Computed values

Y6BiO12 in R-3 | Meep, on r2SCAN | wire grid polarizer contrast ratio at 193 nm 10.0 dB | wire grid polarizer transmission (193 nm) 42 %
bismuth indium telluride BiIn2Te3 in P-3m1, #164 | Meep, on r2SCAN+rVV10 | wire grid polarizer contrast ratio at 193 nm 12.8 dB | wire grid polarizer transmission (193 nm) 26 %
Ba2MnZn2As2O2 in I4/mmm | Meep, on r2SCAN | wire grid polarizer contrast ratio at 193 nm 16.1 dB | wire grid polarizer transmission (193 nm) 28 %
titanium vanadium oxide Ti2VO5 in C2/c, #15 | Meep, on r2SCAN+U with the gap of HSE06 | wire grid polarizer contrast ratio at 193 nm 54.0 dB | wire grid polarizer transmission (193 nm) 28 %
GeO8Ti3 in C222, #21 | Meep, on r2SCAN with the gap of HSE06 | wire grid polarizer contrast ratio at 193 nm 38.4 dB | wire grid polarizer transmission (193 nm) 29 %
β-CoGa | Meep, on r2SCAN | wire grid polarizer contrast ratio at 193 nm 28.3 dB | wire grid polarizer transmission (193 nm) 36 %
copper indium oxide Cu3InO6 in Cmmm, #65 | Meep, on r2SCAN+U with the gap of HSE06 | wire grid polarizer contrast ratio at 193 nm 6.1 dB | wire grid polarizer transmission (193 nm) 26 %
Sb4As3 in R-3m | Meep, on r2SCAN+rVV10 | wire grid polarizer contrast ratio at 193 nm 9.8 dB | wire grid polarizer transmission (193 nm) 28 %
rubidium molybdenum oxide Rb2MoO4 in Pnma, #62, gap: G0W0, wavelength: 193, period: 100, width: 30, height: 150 | Meep, on r2SCAN+U with the gap of G₀W₀@r2SCAN | wire grid polarizer contrast ratio at 193 nm -0.1 dB | wire grid polarizer transmission (193 nm) 96 %
La-Cu-Ag compound La2CuAg in Amm2, #38 | Meep, on r2SCAN | wire grid polarizer contrast ratio at 193 nm 14.8 dB | wire grid polarizer transmission (193 nm) 25 %
α-Cu3O8V2 in P-1, #2, gap: own, wavelength: 193, period: 100, width: 30, height: 150 | Meep, on r2SCAN+U | wire grid polarizer contrast ratio at 193 nm 30.4 dB | wire grid polarizer transmission (193 nm) 28 %
calcium yttrium telluride Ca4YTe5 in I4/mmm, #139 | Meep, on r2SCAN+rVV10 | wire grid polarizer contrast ratio at 193 nm 24.1 dB | wire grid polarizer transmission (193 nm) 29 %